formula; space group; functional; bulk modulus [GPa]
Eu2OI2; Ibam, No. 72; r²SCAN+rVV10; 32